We ran LAK on r2SCAN geometries on an O atom (bonded to 1 In and 2 Zn; 2.50 Å from the defect) at interstitial H (charge -1; as H on metal; nearest metals Zn at 1.7 Å, Zn at 1.8 Å, Zn at 2.9 Å, In at 3.0 Å and Ga at 3.6 Å) in underdense amorphous InGaZnO4 of density 5.24 g/cm³ (remark: such values missed their lab check; a learned potential made the glass; usually not the lowest form at this charge; includes a lasting rearrangement of the glass) and found that its ¹⁷O quadrupolar coupling constant C_Q is 4.50 MHz.